Computed values

Calculations on the gas-phase dissociation RhCp(PH3)⁺ → Rh(PH3) + Cp⁺ with ωB97M-V//ωB97X-D3(BJ) (remark: not checked against measurements) yield a fragmentation energy at 0 K of 4.99 eV.
With transition-state theory on rev-vdW-DF2//r2SCAN+rVV10, we obtain for the etch step (*Si)2(*SiCl)SiCl + HCl(g) → (*Si)(*SiCl)SiCl2 + *SiH (HCl breaking the Si-Si back bond; biaxially strained by +2%) on Si(100)-(2×1):Cl with one Cl per dimer atom (simulation box with 1.23 nm² in-plane area) (remark: r2SCAN+rVV10 missed its lab check on barriers) a log₁₀[r(1 Torr, 25 °C)/s⁻¹] for reaction from the gas phase (r per free site) of -16.9, a log₁₀[r(1 Torr, 250 °C)/s⁻¹] for reaction from the gas phase (r per free site) of -8.5, a log₁₀[r(1 Torr, 600 °C)/s⁻¹] for reaction from the gas phase (r per free site) of -3.9, a log10 of the rate constant in s⁻¹ for passage from the adsorbed state through the TS at 25 °C of -11.0 and a log10 of the rate constant in s⁻¹ for passage from the adsorbed state through the TS at 250 °C of -1.8.